Simulation summary

1. InGaZnO4 quenched into the amorphous state at 270 K ps⁻¹, Zn atom (bonded to 4 O; 3.97 Å from the defect) at interstitial H (charge -1; as a hydroxyl; nearest metals Zn at 2.5 Å, Ga at 2.8 Å, In at 2.9 Å, Zn at 3.0 Å and Ga at 3.1 Å): HSE06 on r²SCAN geometries (remark: such values missed their lab check; a learned potential made the glass; metals trap two of the electrons, and in HSE06 such forms are almost never as stable as charge +1; includes a lasting rearrangement of the glass) ⁶⁷Zn NQCC (C_Q) 20.7 MHz